Task: estimate the DFT-HSE06 result for AgCu3Ni2 in P6/mmm.
Answer: incompressibility 124 GPa

Task: estimate the GFN1-xTB (tight binding) result for TiSi4C5 in P3m1.
Answer: incompressibility 192 GPa

Task: estimate the PET-MAD-S 1.6 (machine-learned potential) result for Ag4CaP2 in Cmmm.
Answer: incompressibility 77 GPa

Q: What does DFT-PBEsol give for AlRuW in I4mm?
A: The incompressibility is 244 GPa.

Q: What does EAM (force field) give for Co2Mo in Fd-3m?
A: The incompressibility is 176 GPa.

Q: What does MACE-MPA-0 (machine-learned potential) give for MnCoIrSn in Pmmm?
A: The incompressibility is 190 GPa.

Q: What does PET-OMat-S (machine-learned potential) give for FeMnPt4Ti2 in Cmmm?
A: The incompressibility is 114 GPa.

Q: What does DFT-PBEsol give for TiNbSi3C5 in P3m1?
A: The incompressibility is 198 GPa.